Zr4Si5Ge3 [Cm] was studied in SevenNet-l3i5 (machine-learned potential), where its bulk modulus equals 115 GPa.

Within r²SCAN, Sb-site Ge in a sheet of Bi4Sb2SeTe8 (1 out of 4) is found to have a work function of 5.31 eV.

the (1 1 0) GaRhSb surface [F-43m] (4.3 Å thick film) was studied in PET-OMat-S (machine-learned potential), where its surface energy equals 0.72 J/m².

Within r²SCAN, O-site N (site 1 of 4) in ZnK2Si2O6 [C2221] (1 out of 24) is found to have a calculated widest gap near the Fermi level of 2.925 eV and a calculated gap between filled and empty levels of 1.629 eV.

YGe2 [Fddd] was studied in HSE06, where its calculated band gap equals 0.00 eV. Measurements on YGe2 (Cc (tetragonal), I41/amd) find a band gap of 0 eV (a metal, no gap).

Within PET-OMat-S (machine-learned potential), Au-site Pt (14-fold site) in Au3Y2Ca [P4/mmm] (1 out of 12) is found to have a substitution energy of -0.61 eV.

the (1 0 0) MoRbPO5Cl surface [P4/nmm] (12.9 Å thick film) was studied in SOGGA, where its net magnetic moment equals 0.11 μB per atom.

AgAu3Hg4SeS3 [P1] was studied in PET-MAD-S 1.6 (machine-learned potential), where its volume equals 25.3 Å³ per atom.